Computed values

- pristine RuAl(110), O atom (in C5CrO5; bonded to C, and to Ru of the surface; one of 2 alike) of reacted Cr(CO)6 (split into C5CrO5 (on Al and Ru) and CO (on Al and Ru)), coverage 1.00 per nm²: PBEsol ΔSCF on r2SCAN+rVV10 geometries (remark: its lab check passed, but had no case like this; other products may be lower) O 1s core-level binding energy (CLBE, Fermi-level reference, aligned to one measured peak) 530.94 eV
- bare a-InGaZnO4 surface, surface O atom (bonded to In, and to C and Al of the adsorbate; 0.7 Å above the adsorbate-free surface's top heavy atom) beside reacted AlMe2Cl (split into CH3AlCl (on O) and CH3 (on O)), coverage 0.86 per nm²: PBEsol ΔSCF on r2SCAN+rVV10 geometries (remark: its lab check passed, but had no case like this; one small patch, and a learned potential made the glass; other products may be lower) O 1s binding energy (referenced to the vacuum level of the adsorbate-free surface, calibrated to one measured line) 538.16 eV, O 1s binding energy shift relative to the substrate peak 2.07 eV
- (101)-oriented α-cristobalite SiO2 with a single-silanol surface concentration of 4.9 × 10¹⁴ cm⁻², surface O atom (bonded to Si, and to Si of the adsorbate; 0.1 Å above the adsorbate-free surface's top heavy atom) beside the adsorbed product of the step O-SiMe2(NMe2)* + H2O → O-SiMe2(OH)* + HNMe2 (earlier: SiMe2(NMe2)2 binds at O-H and loses NMe2 as HNMe2), coverage 0.61 per nm²: HSE06 ΔSCF on r2SCAN+rVV10 geometries (remark: its lab check passed, but had no case like this; the product may have lower forms) O 1s binding energy (referenced to the vacuum level of the adsorbate-free surface, calibrated to one measured line) 537.58 eV, O 1s binding energy shift relative to the substrate peak -0.38 eV
- Ir(111) with a quarter monolayer of O adsorbed at fcc hollows in a (2×2) pattern, O atom (bonded to H and O; donating an H bond to O) of intact adsorbed H2O2, coverage 0.98 per nm²: r2SCAN ΔSCF on r2SCAN+rVV10 geometries (remark: at best metastable, as a reacted form is lower) O 1s core-level binding energy (CLBE, Fermi-level reference, aligned to one measured peak) 531.67 eV
- gaseous tetraisopropoxohafnium (Hf(OiPr)4), O atom (bonded to C and Hf; one of 4 alike), isolated molecule: HSE06 ΔSCF on r2SCAN+rVV10 geometries (remark: its lab check passed, but lacked some of these elements) O 1s CEBE (vs. vacuum, calibrated to one measured line) 536.37 eV, ΔE_B(O 1s) relative to O bound to 2 H in H2O(g) -3.53 eV
- hydroxylated (-111) face of monoclinic-phase HfO2 bearing 2.3 terminal and 2.3 bridging OH groups per square nanometer, surface O atom (bonded to Hf, and to S of the adsorbate; accepting an H bond from O; 0.2 Å above the adsorbate-free surface's top heavy atom) beside reacted SOCl2 (split into ClOS (on Hf and O) and Cl (on Hf)), coverage 0.76 per nm²: PBEsol ΔSCF on r2SCAN+rVV10 geometries (remark: its lab check passed, but had no case like this; other products may be lower) O 1s binding energy (referenced to the vacuum level of the adsorbate-free surface, calibrated to one measured line) 537.90 eV, O 1s binding energy shift relative to the substrate peak 2.55 eV
- layer of (100)-oriented o-Hf0.5Zr0.5O2 with an amorphous SiO2 underlayer, mean line of the regular O atoms inside the orthorhombic Hf0.5Zr0.5O2 in a stack: r2SCAN ΔSCF on HSE06 geometries (remark: one small model of the interface; the alloy is an ordered stand-in) core-level O 1s binding energy (from the valence band maximum of orthorhombic Hf0.5Zr0.5O2, calibrated to one measured line) 527.99 eV
- amorphous Al2O3 sandwiched between W(110) electrodes with 6.2 additional O atoms/nm², O atom (bonded to 4 Al at 1.78 to 1.95 Å; 3.3 Å into the amorphous Al2O3 from the electrode's outer plane) in a stack: PBEsol ΔSCF on r2SCAN geometries (remark: atoms' shifts narrowly missed their lab check; one small model of the interface; the stack has a lower, rebuilt form; the oxide's binding energies are probably too high) O 1s core-electron binding energy (CEBE) from the Fermi level, with one-line calibration to experiment 532.49 eV
- clean (0001)-oriented α-Al2O3 surface, surface O atom (bonded to 3 Al, and to Cl of the adsorbate; 0.1 Å below the adsorbate-free surface's top heavy atom) beside reacted Cl2 (split into Cl (on O) and Cl (on Al)), coverage 0.73 per nm²: r2SCAN ΔSCF on r2SCAN+rVV10 geometries (remark: its lab check passed, but had no case like this; other products may be lower; less sure, as electrons probably drifted into a level that the hole pulls down) O 1s binding energy (referenced to the vacuum level of the adsorbate-free surface, calibrated to one measured line) 538.14 eV, O 1s binding energy shift relative to the substrate peak 2.80 eV, ΔBE_final(O 1s) vs. substrate peak -0.20 eV
- Mo(110)-(2×1)-O (θ = 1/2, 3-fold hollow sites), surface O atom (bonded to 3 Mo, and to Si of the adsorbate; 0.3 Å above the adsorbate-free surface's top heavy atom) beside reacted SiMe3Cl (split into C3H9Si (on O) and Cl (on Mo)), coverage 0.89 per nm²: RPBE ΔSCF on r2SCAN+rVV10 geometries (remark: its lab check passed, but had no case like this; other products may be lower) O 1s core-level binding energy (CLBE, Fermi-level reference, aligned to one measured peak) 531.30 eV
- pristine NiSi(010) in the Pnma setting with b as the smallest lattice parameter, O atom (bonded to 2 H, and to Si of the surface) of intact adsorbed H2O, coverage 0.89 per nm²: PBEsol ΔSCF on r2SCAN+rVV10 geometries (remark: its lab check passed, but had no case like this; the thin slab distorts; the surface is metastable, as it has a lower form) O 1s core-level binding energy (CLBE, Fermi-level reference, aligned to one measured peak) 534.18 eV
- hydroxylated monoclinic ZrO2(001) surface (7.5 bridging OH/nm²), surface O atom (bonded to 2 Zr; accepting an H bond from O; 0.3 Å below the surface's top heavy atom; one of 4 alike): r2SCAN ΔSCF on r2SCAN+rVV10 geometries (remark: its lab check passed, but had no case like this) O 1s CEBE (vs. vacuum, calibrated to one measured line) 534.55 eV, O 1s binding energy shift relative to the substrate peak -0.47 eV, initial-state component of the O 1s binding energy shift with respect to the substrate line -0.59 eV, ΔBE_final(O 1s) vs. substrate peak 0.12 eV
- TiN(001)/m-HfO2(010)/TiN(001) stack with 3.7 extra O atoms per nm², added O atom (bonded to 6 Ti at 2.17 to 2.22 Å; 4.2 Å into the electrode from the electrode's outer plane) at O on N's site (4.2 Å into the electrode from the electrode's outer plane) in a stack: r2SCAN ΔSCF (remark: atoms' shifts narrowly missed their lab check; one small model of the interface) O 1s core-electron binding energy (CEBE) from the Fermi level, with one-line calibration to experiment 531.38 eV
- clean (0001) surface of cobalt, O atom (bonded to O, and to 2 Co of the surface) of intact adsorbed O2, coverage 1.19 per nm²: RPBE ΔSCF on r2SCAN+rVV10 geometries (remark: at best metastable, as a reacted form is lower) O 1s core-level binding energy (CLBE, Fermi-level reference, aligned to one measured peak) 530.85 eV
- pristine MgO(100), surface O atom (bonded to H and 5 Mg; donating an H bond to Br; 0.1 Å above the adsorbate-free surface's top heavy atom) beside reacted HBr (split into Br (on Mg) and H (on O)), coverage 0.71 per nm²: HSE06 ΔSCF on r2SCAN+rVV10 geometries (remark: its lab check passed, but had no case like this; other products may be lower) O 1s binding energy (referenced to the vacuum level of the adsorbate-free surface, calibrated to one measured line) 535.84 eV, O 1s binding energy shift relative to the substrate peak 2.15 eV
- pristine TiN(100), O atom (bonded to 2 O) of intact adsorbed O3, coverage 0.86 per nm²: r2SCAN ΔSCF on r2SCAN+rVV10 geometries (remark: its lab check passed, but had no case like this; at best metastable, as a reacted form is lower) O 1s core-level binding energy (CLBE, Fermi-level reference, aligned to one measured peak) 532.89 eV
- gaseous ruthenium tetroxide (RuO4), O atom (bonded to Ru; one of 4 alike), isolated molecule: HSE06 ΔSCF on r2SCAN+rVV10 geometries (remark: its lab check passed, but lacked some of these elements) O 1s CEBE (vs. vacuum, calibrated to one measured line) 539.38 eV, ΔE_B(O 1s) relative to O bound to 2 H in H2O(g) -0.52 eV
- (2×2)-O/Ru(0001) (0.25 ML, hcp hollow), O atom (in C9H9O3Ru; bonded to C) of the adsorbed product of the step Ru(dmbd)(CO)3 → C9H9O3Ru* + H* (Ru(dmbd)(CO)3 dissociates at a C-H bond of one of the diene's methyls; dmbd = 2,3-dimethylbutadiene), coverage 0.99 per nm²: r2SCAN ΔSCF on r2SCAN+rVV10 geometries (remark: its lab check passed, but had no case like this; the product may have lower forms) O 1s core-level binding energy (CLBE, Fermi-level reference, aligned to one measured peak) 533.14 eV
- amorphous SiO2 sandwiched between W(110) electrodes with 1.8 additional O atoms/nm², O atom (bonded to 2 Si at 1.60 to 1.61 Å with an angle of 146°; 5.0 Å into the amorphous SiO2 from the electrode's outer plane) in a stack: r2SCAN ΔSCF (remark: atoms' shifts narrowly missed their lab check; one small model of the interface; the stack has a lower, rebuilt form; the oxide's binding energies are probably too high) O 1s core-electron binding energy (CEBE) from the Fermi level, with one-line calibration to experiment 532.91 eV
- OH/4H-SiC(0001) (1 OH on every top-layer Si), surface O atom (bonded to Si, and to Zr of the adsorbate; 0.1 Å above the adsorbate-free surface's top heavy atom) beside reacted Zr(NMe2)4 (turned into C8H26N4Zr (with H2 from the slab, on O)), coverage 1.02 per nm²: r2SCAN ΔSCF on r2SCAN+rVV10 geometries (remark: its lab check passed, but had no case like this; an idealized termination; other products may be lower) O 1s binding energy (referenced to the vacuum level of the adsorbate-free surface, calibrated to one measured line) 535.01 eV
- gaseous tris(tert-butoxy)(hydroxy)silane (Si(OH)(OtBu)3), O atom (bonded to C and Si; one of 3 alike), isolated molecule: HSE06 ΔSCF on r2SCAN+rVV10 geometries O 1s CEBE (vs. vacuum, calibrated to one measured line) 537.11 eV, ΔE_B(O 1s) relative to O bound to 2 H in H2O(g) -2.79 eV
- hydroxylated wz-ZnO(0001) (5.6 μ-OH nm⁻²), surface O atom (bonded to H and Zn, and to Zr of the adsorbate; donating an H bond to O; 0.6 Å above the adsorbate-free surface's top heavy atom) beside the adsorbed product of the step O-H* + ZrCl4 → O-ZrCl3* + HCl, coverage 0.92 per nm²: PBEsol ΔSCF on r2SCAN+rVV10 geometries (remark: its lab check passed, but had no case like this; the slab has an unscreened polarization field; the slab's own field lowers the top's lines by roughly 0.2 eV against the substrate's; the product may have lower forms) O 1s binding energy (referenced to the vacuum level of the adsorbate-free surface, calibrated to one measured line) 534.19 eV, O 1s binding energy shift relative to the substrate peak 0.66 eV